Within DFT-r2SCAN, a (110) film of TaNbWMo (roughly 9 Å in thickness, outermost Mo sites occupied by Cu) is found to have a density of electronic states g(E) within roughly 0.2 eV on either side of the Fermi level of 0.775 states/eV per atom.
WFeCo2 in P4/mmm was studied in HSEsol, where its density of electronic states g(E) within roughly 0.4 eV on either side of the Fermi level equals 0.292 states/eV per atom.
the MgCd₂Hg₂Te₅(010) surface in Imm2, orthorhombic (9.2-Å-thick slab) was studied in DFT-PBEsol, where its electron affinity χ equals 4.07 eV.
Within rVV10, PbMnBr₄ in P2/m, monoclinic is found to have an isotropic shear modulus μ (Hill approximation) of 9.51 GPa, an aggregate Young's modulus Y (VRH) of 24.72 GPa, a highest spin moment of any atom of 4.531 μB and a Poisson's ratio (Voigt–Reuss–Hill average) of 0.300.
A neutral Al interstitial in Ga2Al3BAs6 in Cm (72-atom cell, from the pure elements) was studied in DFT (LDA) (remark: doubtful: it includes the strain energy of another functional's geometry), where its formation energy E_f equals 1.22 eV.
S substituting for N (next to 1 B) in La2YNi2B2N3 in I4/mmm (1 in 15) was studied in DFT-PBEsol, where its density of electronic states g(E) within roughly 0.4 eV on either side of the Fermi level equals 0.390 states/eV per atom.
LaCo₂AsN in Cmcm, orthorhombic was studied in r2SCAN+rVV10, where its density of electronic states g(E) within roughly 0.2 eV on either side of the Fermi level equals 0.580 states/eV per atom, its electron spin polarization in an energy window around EF equals -21.36 % and its highest spin moment of any atom equals 1.384 μB.
The (100) surface of Rb2MgHF3 in Immm (4.0 Å film) was studied in r2SCAN+rVV10, where its IP equals 4.60 eV.
Within DFT-r2SCAN, the (100) surface of Hf4VN4 in I4/m (6.9 Å film) is found to have a density of electronic states g(E) within roughly 0.2 eV on either side of the Fermi level of 0.451 states/eV per atom.
Within HSE06+D3, a sheet of NbS₂H in R3m, rhombohedral (2-layer-thick film) is found to have an IP of 6.79 eV.
Within DFT-r2SCAN, NbNi₂Al₃ in P4/mmm, tetragonal is found to have an average volume per atom of 13.3 Å³ per atom.
Within DFT-r2SCAN, a neutral In vacancy (site 1 of 6) in In6AlP5Sb2 in R3m (42-atom cell, from the pure elements) (remark: doubtful) is found to have a formation energy E_f of 1.93 eV.
Within SG4, the Sc₃NiAl₅(10-10) surface in P-62m, hexagonal (5.8-Å-thick slab) (remark: doubtful: it includes the strain energy of another functional's geometry) is found to have a specific surface energy of 1.73 J m⁻².
Within DFT-HSE06, ZnMoO₄ in C2/m, monoclinic is found to have a ΔEf of -1.82 eV per atom. In the lab, ZnMoO4 (P-1) shows a formation enthalpy of -1139.7 kJ/mol.
Within DFT-HSE06, LiBaBi in P6₃/mmc, hexagonal is found to have a calculated widest gap in the density of states around EF of 0.967 eV and a calculated E_gap (HOMO-LUMO) of 0.967 eV.
A substitutional hafnium impurity at the zirconium site in BaZrO₃ in I4/mcm, tetragonal (site fraction 1/8) was studied in evGW@r2SCAN, where its calculated widest gap in the density of states around EF equals 4.899 eV and its calculated E_gap (HOMO-LUMO) equals 4.899 eV. Measurements on undoped BaZrO3 (cubic perovskite, Pm-3m) find a band gap of 5.3 eV.
Within HISS, the CuPtSb(001) surface in Cmce, orthorhombic (12.9-Å-thick slab) is found to have a workfunction of 4.86 eV.
Co substituting for Ru in YMnRuC2 in I-4m2 (1 in 5) was studied in DFT-r2SCAN (remark: doubtful: it relaxed to a cell whose proportions differ from the given one's by over 8%), where its density of electronic states g(E) within roughly 0.4 eV on either side of the Fermi level equals 0.440 states/eV per atom, its electron spin polarization in an energy window around EF equals -19.97 %, its total spin moment ms of the cell equals 10.6 μB and its highest spin moment of any atom equals 2.465 μB.
A substitutional cadmium impurity at the aluminum site in Ga₅AlP₂Sb₄ in P3m1, trigonal (site fraction 1/4) was studied in DFT-PBEsol (remark: doubtful: the moment doesn't fit the electron count, so bands are partly filled on this k-mesh), where its total spin moment ms of the cell equals 0.698 μB and its highest spin moment of any atom equals 0.065 μB.
A substitutional sulfur impurity at the oxygen site (next to 2 Cu) in YCuO₃ in Pbcm, orthorhombic (site fraction 1/24) was studied in MACE-MPA-0+D3(BJ) (machine-learned potential), where its substitution energy E_sub equals 1.95 eV.
The (10-10) surface of ScIrSn in P-62m (19.5 Å film) was studied in DFT-PBEsol, where its workfunction equals 4.11 eV.
A substitutional zinc impurity at the boron site in GaAlBN₃ in P2₁, monoclinic (site fraction 1/6) was studied in DFT-r2SCAN, where its total spin moment ms of the cell equals 0.929 μB and its highest spin moment of any atom equals 0.152 μB.
Within DFT-r2SCAN, Cu2HgSiSe4 in I-42m is found to have a calculated widest gap in the density of states around EF of 0.226 eV and a calculated E_gap (HOMO-LUMO) of 0.226 eV.
HfMnIr₂Co₂Al₂ in P-4m2, tetragonal was studied in DFT (LDA), where its density of electronic states g(E) within roughly 0.4 eV on either side of the Fermi level equals 0.391 states/eV per atom, its electron spin polarization in an energy window around EF equals 21.67 % and its highest spin moment of any atom equals 3.035 μB.